DFT (r2SCAN) predicts that CsAlO(TeO3) (space group Cmc2_1) has a ρ_calc of 4.49 g/cm³, an energy above the convex hull of competing phases of 20 meV/atom and a cohesive energy of 4.66 eV/atom.

DFT (r2SCAN) predicts that WSb2O6 (space group P4_2/mnm) has a ρ_calc of 6.44 g/cm³, an energy above the convex hull of competing phases of 165 meV/atom and a cohesive energy of 5.01 eV/atom. When WSb2O6 (tungstibite, P21212) is measured, the density is 6.9 g/cm³ (single crystal).

DFT (r2SCAN) predicts that Cs2P2S6 (space group Immm) has a ρ_calc of 2.73 g/cm³, an energy above the convex hull of competing phases of -69 meV/atom and a cohesive energy of 3.43 eV/atom.

DFT (r2SCAN) gives Y4Sc3Pd4 (space group Cmc2_1) (no spin) a ρ_calc of 5.90 g/cm³, a cohesive energy of 4.67 eV/atom and a total density of states (TDOS) at EF of 1.037 per eV per atom.

PBE0 predicts that La23RuO24(O2)12 (space group Pm) has a ρ_calc of 6.09 g/cm³ and an energy above the convex hull of competing phases of 48 meV/atom.

r2SCAN+rVV10 predicts that HfMoCo2Si2 (space group Cmc2_1) has a ρ_calc of 9.73 g/cm³, an energy above the convex hull of competing phases of 89 meV/atom, a cohesive energy of 5.94 eV/atom and a total density of states (TDOS) at EF of 0.52 per eV per atom.

r2SCAN+rVV10 predicts that WTeS (space group Cmc2_1) has a ρ_calc of 8.72 g/cm³, an energy above the convex hull of competing phases of 30 meV/atom and a cohesive energy of 5.12 eV/atom.

DFT (r2SCAN) predicts that La3AsS3 (space group P2_13) has a ρ_calc of 5.59 g/cm³, an energy above the convex hull of competing phases of 1 meV/atom and a cohesive energy of 5.68 eV/atom.

r2SCAN+rVV10 predicts that Na4HgTe2 (space group P4/mmm) has a ρ_calc of 4.47 g/cm³, an energy above the convex hull of competing phases of 49 meV/atom and a cohesive energy of 2.37 eV/atom.

DFT (r2SCAN) gives Mg3Co4ZnSnGe3 (space group P4/nmm) a ρ_calc of 6.35 g/cm³, an energy above the convex hull of competing phases of 29 meV/atom, a cohesive energy of 3.51 eV/atom and a total density of states (TDOS) at EF of 0.47 per eV per atom.

r2SCAN+rVV10 gives BaSr2Ge4Se (space group I4/mcm) a ρ_calc of 5.00 g/cm³, an energy above the convex hull of competing phases of 15 meV/atom and a cohesive energy of 4.18 eV/atom.

DFT (r2SCAN) gives Ta2VIr2PtAl2Sb (space group I-4m2) a ρ_calc of 11.79 g/cm³ and a cohesive energy of 6.23 eV/atom.

DFT (r2SCAN) predicts that Sc2O2Se (space group Pnma) has a ρ_calc of 4.31 g/cm³, an energy above the convex hull of competing phases of -7 meV/atom and a cohesive energy of 6.49 eV/atom.

DFT (r2SCAN) gives Nb11RuSi24 (space group C222) a ρ_calc of 5.77 g/cm³, an energy above the convex hull of competing phases of 24 meV/atom, a cohesive energy of 5.77 eV/atom and a total density of states (TDOS) at EF of 0.32 per eV per atom.

DFT (r2SCAN) gives MoZn2Al5 (space group P3) a ρ_calc of 5.00 g/cm³, an energy above the convex hull of competing phases of 39 meV/atom, a cohesive energy of 3.48 eV/atom and a total density of states (TDOS) at EF of 0.24 per eV per atom.

DFT (r2SCAN) gives Li2PdAu (space group Fm-3m) a ρ_calc of 9.70 g/cm³, an energy above the convex hull of competing phases of 11 meV/atom, a cohesive energy of 3.16 eV/atom and a total density of states (TDOS) at EF of 0.22 per eV per atom.

r2SCAN+rVV10 gives Th2HgTe (space group Fm-3m) a ρ_calc of 11.73 g/cm³, an energy above the convex hull of competing phases of 180 meV/atom, a cohesive energy of 4.60 eV/atom and a total density of states (TDOS) at EF of 1.07 per eV per atom.

DFT (r2SCAN) gives PbMg39O40 (space group P-1) a ρ_calc of 3.93 g/cm³, an energy above the convex hull of competing phases of 50 meV/atom and a cohesive energy of 5.18 eV/atom.

DFT (r2SCAN) gives Mg11Zn4TiS16 (space group Fmm2) a ρ_calc of 3.27 g/cm³, an energy above the convex hull of competing phases of 110 meV/atom, a cohesive energy of 3.79 eV/atom and a total density of states (TDOS) at EF of 0.11 per eV per atom.

r2SCAN+rVV10 gives CaSnSe2 (space group Imma) a ρ_calc of 4.96 g/cm³, an energy above the convex hull of competing phases of 33 meV/atom and a cohesive energy of 4.15 eV/atom.

DFT (r2SCAN) predicts that CaZnAsF (space group R-3m) has a ρ_calc of 4.55 g/cm³, an energy above the convex hull of competing phases of 49 meV/atom and a cohesive energy of 3.86 eV/atom.

r2SCAN+rVV10 predicts that IrOsSbTeSeS (space group Pca2_1) has a ρ_calc of 10.73 g/cm³, an energy above the convex hull of competing phases of 65 meV/atom and a cohesive energy of 4.93 eV/atom.

r2SCAN+rVV10 predicts that CsNaHf2Ta32Bi4 (space group P4mm) has a ρ_calc of 14.62 g/cm³, an energy above the convex hull of competing phases of 59 meV/atom, a cohesive energy of 7.33 eV/atom and a total density of states (TDOS) at EF of 1.07 per eV per atom.

DFT (r2SCAN) predicts that Ce2N (space group R-3m) has a ρ_calc of 6.92 g/cm³, an energy above the convex hull of competing phases of 115 meV/atom, a cohesive energy of 5.26 eV/atom and a total density of states (TDOS) at EF of 1.27 per eV per atom.

DFT (r2SCAN) gives Y4Si2PO8Cl (space group P2_1/m) a ρ_calc of 4.48 g/cm³, an energy above the convex hull of competing phases of 69 meV/atom and a cohesive energy of 6.56 eV/atom.

DFT (r2SCAN) gives In3N (space group Imm2) a ρ_calc of 6.91 g/cm³, a cohesive energy of 2.85 eV/atom and a total density of states (TDOS) at EF of 0.323 per eV per atom.

DFT (r2SCAN) gives LaNiZn (space group Pnma) a ρ_calc of 7.48 g/cm³, an energy above the convex hull of competing phases of 5 meV/atom, a cohesive energy of 3.71 eV/atom and a total density of states (TDOS) at EF of 0.69 per eV per atom.

DFT (r2SCAN) predicts that CaLaGe3 (space group Cmcm) has a ρ_calc of 5.40 g/cm³, an energy above the convex hull of competing phases of 46 meV/atom, a cohesive energy of 4.25 eV/atom and a total density of states (TDOS) at EF of 0.37 per eV per atom.

DFT (r2SCAN) predicts that Y13Hf16N30 (space group P-3m1) has a ρ_calc of 9.75 g/cm³, an energy above the convex hull of competing phases of 25 meV/atom, a cohesive energy of 7.02 eV/atom and a total density of states (TDOS) at EF of 0.19 per eV per atom.

DFT (r2SCAN) gives CsPt2Si2 (space group Fmmm) a ρ_calc of 7.52 g/cm³, an energy above the convex hull of competing phases of 66 meV/atom, a cohesive energy of 4.83 eV/atom and a total density of states (TDOS) at EF of 0.23 per eV per atom.

DFT (r2SCAN) predicts that Li2Ti4N5 (space group P-3m1) has a ρ_calc of 4.56 g/cm³, a cohesive energy of 5.78 eV/atom and a total density of states (TDOS) at EF of 0.259 per eV per atom.

DFT (r2SCAN) gives Li2Ba3H4OCl2 (space group I4/mmm) a ρ_calc of 4.00 g/cm³, an energy above the convex hull of competing phases of 58 meV/atom and a cohesive energy of 3.53 eV/atom.